DFT results

Compound & Case & Theory & Remark & Stable charge across the gap of Si0.75Ge0.25 [e] \\
\hline
Si dangling bond (backed by two Si and one O) with added H near the interface of SiO2 on Si0.75Ge0.25(001) strained to Si & 0.8 angstroms inside the Si$_{0.75}$Ge$_{0.25}$ from interface 2 & hybrid DFT (HSE06) & one site in one model; shallow levels aren't counted; a lower structure may be missing & 0.00 \\